Calculated properties

DFT (r2SCAN) run on Ta5N6 (space group P6_3/mcm), along: 1 0 0 finished: ideal tensile strength σ_ideal = 44.5 GPa, ε at σ_max in tension = 16 %
DFT-PBEsol run on Sc3AlO6 (space group R-3), along: 0 0 1 finished: ideal tensile strength σ_ideal = 26.4 GPa, ε at σ_max in tension = 16 %